Simulation summary

compound & symmetry & method & result \\
\hline
monoclinic Hf$_{3}$Ni$_{4}$As$_{4}$ & Pm & DFT (r2SCAN) & mass per unit volume 10.23 g cm⁻³; energy relative to competing phases 6 meV per atom; atomization energy per atom 5.26 eV/atom; total density of states (TDOS) at E$_{F}$ 0.14 per eV per atom \\
Ca16NiSi7O32 & P1 & DFT (r2SCAN) & mass per unit volume 3.39 g cm⁻³; atomization energy per atom 6.05 eV/atom \\
tetragonal Co$_{4}$Pt & I4/m & r²SCAN+rVV10 & mass per unit volume 12.19 g cm⁻³; energy relative to competing phases 59 meV per atom; atomization energy per atom 5.25 eV/atom; total density of states (TDOS) at E$_{F}$ 0.93 per eV per atom \\
monoclinic YSb$_{3}$O$_{9}$ & P2$_{1}$/m & DFT (r2SCAN) & mass per unit volume 6.25 g cm⁻³; energy relative to competing phases -17 meV per atom; atomization energy per atom 4.86 eV/atom \\
orthorhombic NdAsTe & Pnma & r²SCAN+rVV10 & mass per unit volume 7.11 g cm⁻³; energy relative to competing phases -79 meV per atom \\
tetragonal Pd$_{15}$AuSb$_{4}$ & P4/mmm & DFT (r2SCAN) & mass per unit volume 11.74 g cm⁻³; energy relative to competing phases 28 meV per atom; atomization energy per atom 4.09 eV/atom; total density of states (TDOS) at E$_{F}$ 0.33 per eV per atom \\
tetragonal CaSc$_{5}$Pd$_{6}$ & P4/mmm & DFT (r2SCAN) & mass per unit volume 6.76 g cm⁻³; energy relative to competing phases 1 meV per atom; atomization energy per atom 4.78 eV/atom; total density of states (TDOS) at E$_{F}$ 0.55 per eV per atom \\
tetragonal Pd$_{5}$CdAs & P4/mmm & DFT (r2SCAN) & mass per unit volume 10.57 g cm⁻³; energy relative to competing phases -47 meV per atom; atomization energy per atom 3.91 eV/atom; total density of states (TDOS) at E$_{F}$ 0.29 per eV per atom \\